{"formula": "CoPtZn2", "sg": "P4/mmm, tetragonal", "case": "neutral Co vacancy, supercell size: 32 atoms", "xc": "DFT (r2SCAN)", "average outward movement of the atoms coordinating the defect site [Å]": -0.023, "maximum atomic displacement in the host lattice [Å]": 0.025}
{"formula": "CrGaSe3", "sg": "Cmc21", "xc": "r²SCAN+rVV10", "formation enthalpy [eV per atom]": -0.76}
{"formula": "ZrTeS4", "sg": "C2/m, monoclinic", "case": "sheet, 3 layers thick", "xc": "MS-B86bl", "directionally averaged hole effective mass (harmonic mean) [m_e]": 0.271}
{"formula": "HfCoSi (100) surface", "sg": "P4/nmm, tetragonal", "case": "thickness t = 5.5 Å", "xc": "DFT (r2SCAN)", "electron work function [eV]": 4.17}
{"formula": "MgZn2N2 (10-11) surface", "sg": "P-3m1, trigonal", "case": "thickness t = 10.2 Å", "xc": "hybrid DFT (HSE06)", "mean nearest-neighbour (NN) spacing [Å]": 2.052, "film thickness (nucleus to nucleus) [Å]": 9.151, "shortest interatomic distance d_min [Å]": 1.957}
{"formula": "Ga4SiO8", "sg": "C2/m", "case": "(110) surface, 8.5 Å film", "xc": "PBEsol+D3(BJ)", "VBM depth below vacuum [eV]": 7.32}
{"formula": "zircon-type holmium arsenate (110) surface", "case": "thickness t = 7.5 Å", "xc": "hybrid DFT (HSE06)", "E_vac − E_CBM [eV]": 3.50}
{"formula": "Y2Co12P7", "sg": "P-6, hexagonal", "case": "Ta at the Y position (15-fold site), 1-in-4 replacement", "xc": "r²SCAN+rVV10", "DOS within ~0.4 eV of EF [states/eV per atom]": 0.424, "spin polarization P close to the Fermi level [%]": 13.20, "maximum local spin moment [μB]": 1.502}
{"formula": "Zr2Ta2MoC5 (010) surface", "sg": "Imm2, orthorhombic", "case": "thickness t = 9.0 Å", "xc": "vdW-DF3-opt1", "theoretical band gap Eg [eV]": 0.00}
{"formula": "Pt2PdNi4", "sg": "R3m, rhombohedral", "xc": "optB88-vdW", "DOS within ~0.4 eV of EF [states/eV per atom]": 1.511, "spin polarization P close to the Fermi level [%]": -52.73, "maximum local spin moment [μB]": 0.804}
{"formula": "In5Al3P3As5", "sg": "Pm, monoclinic", "xc": "hybrid DFT (HSE06)", "unit-cell edge length a [Å]": 7.170, "cell length b [Å]": 4.139, "unit-cell parameter c [Å]": 13.59}
{"formula": "MgCd3Se2Te2", "sg": "P3m1, trigonal", "case": "As at the Se position (site 1 of 4), 1-in-12 replacement", "xc": "DFT (r2SCAN)", "unit-cell edge length a [Å]": 4.450, "unit-cell parameter c [Å]": 29.31, "average distance from the dopant site to its 4 nearest neighbors [Å]": 2.595, "ΔV_atom/V_atom [%]": -0.277}
{"formula": "YSeO3F (001) surface", "sg": "P2_1/c, monoclinic", "case": "thickness t = 10.6 Å", "xc": "hybrid DFT (HSE06)", "VBM depth below vacuum [eV]": 8.22}
{"formula": "ilmenite-type magnesium metasilicate", "case": "Ag at the Si position, 1-in-8 replacement", "xc": "MN15-L", "net spin magnetization integrated over the cell [μB]": 1, "maximum local spin moment [μB]": 0.329}
{"formula": "La3CuO6", "case": "(110) film, ~10 Å thick, indexed on the ordered crystal's axes, outermost O replaced by Se", "xc": "WC", "VBM depth below vacuum [eV]": 5.54}
{"formula": "TaMo3", "sg": "P4/nmm", "case": "Ti substituting for Ta, 1 in 8", "xc": "DFT (r2SCAN)", "energy of substitution [eV]": -0.08}
{"formula": "CaW2B6", "sg": "Immm, orthorhombic", "case": "neutral B vacancy (3-fold site), supercell size: 27 atoms", "xc": "rev-vdW-DF2", "DOS within ~0.4 eV of EF [states/eV per atom]": 0.312}
{"formula": "CaMgCu (100) surface", "sg": "P4/nmm, tetragonal", "case": "thickness t = 16.9 Å", "xc": "DFT (r2SCAN)", "E_surf [J m-2]": 0.82}
{"formula": "Sc2Pd2Ga", "sg": "Immm", "case": "(100) surface, 6.4 Å film", "xc": "DFT (r2SCAN)", "E_surf [J m-2]": 1.57}
{"formula": "Ba2MgF6", "case": "(100) film, about 8 Å thick (on the ordered crystal's own axes), with H for the outermost F", "xc": "hybrid DFT (HSE06)", "E_vac − E_CBM [eV]": 1.16}
{"formula": "In2BiSbTe4", "sg": "P2/m, monoclinic", "case": "I at the Te position (next to 2 Bi, 3 In and 1 Sb), 1-in-16 replacement", "xc": "hybrid DFT (HSE06)", "remark": "doubtful: it includes the strain energy of another functional's geometry", "energy of substitution [eV]": 0.40}
{"formula": "La3Al3Si (010) surface", "sg": "Imm2, orthorhombic", "case": "thickness t = 6.6 Å", "xc": "hybrid DFT (HSE06)", "electron work function [eV]": 3.32}
{"formula": "hafnium germanate (HfGeO4)", "sg": "C2/c, monoclinic", "case": "B at the Ge position, 1-in-4 replacement", "xc": "hybrid DFT (HSE06)", "theoretical widest DOS gap near the Fermi level EF [eV]": 4.796, "theoretical ε(lowest unoccupied) − ε(highest occupied) [eV]": 0.289, "net spin magnetization integrated over the cell [μB]": 1, "maximum local spin moment [μB]": 0.218}
{"formula": "ScGa2Al3N6", "sg": "P3m1, trigonal", "xc": "B3LYP", "theoretical widest DOS gap near the Fermi level EF [eV]": 4.373, "theoretical ε(lowest unoccupied) − ε(highest occupied) [eV]": 4.373}
{"formula": "Ba2CuSi2O7", "sg": "P-421m", "xc": "DFT-PBEsol", "net magnetic moment μ [μB per atom]": 0.08}
{"formula": "InGa4AlP6", "sg": "Pmm2, orthorhombic", "case": "neutral Ga vacancy (site 2 of 4), 24-atom supercell, referenced to the pure elements", "xc": "hybrid DFT (HSE06)", "remark": "doubtful: it includes the strain energy of another functional's geometry", "defect formation enthalpy ΔHf [eV]": 5.30}
{"formula": "Pt2NiPdS8", "sg": "P-1", "xc": "HSE06+D3(BJ)", "DOS within ~0.4 eV of EF [states/eV per atom]": 0.170, "PtNiS4–PtPdS4 mixing energy (C2/m endmembers as reference) [meV/atom]": 2.302}
{"formula": "SrSiVBiO8", "sg": "P3, trigonal", "xc": "WC", "remark": "doubtful: the cell and its end members may not have kept one structure", "SrSiV2O8–SrSiBi2O8 mixing energy (P-3 endmembers as reference) [meV/atom]": 32.97}
{"formula": "Bi2STeI2", "case": "neutral Bi vacancy (next to 3 I, 2 S and 1 Te) in a sheet, 36-atom supercell, referenced to the pure elements", "xc": "DFT (r2SCAN)", "defect formation enthalpy ΔHf [eV]": 2.29}
{"formula": "YNi4As2 (001) surface", "sg": "P4_2/mnm, tetragonal", "case": "thickness t = 7.5 Å", "xc": "DFT (r2SCAN)", "electron work function [eV]": 4.29}
{"formula": "Pu2Ni2In", "sg": "P4/mbm, tetragonal", "case": "neutral Ni-on-Pu antisite defect, 30-atom supercell, referenced to the pure elements", "xc": "DFT-PBEsol", "remark": "not the ground state", "defect formation enthalpy ΔHf [eV]": 1.82}
{"formula": "In5NP2As2", "sg": "Cm, monoclinic", "xc": "HISS", "theoretical band gap Eg [eV]": 0.47}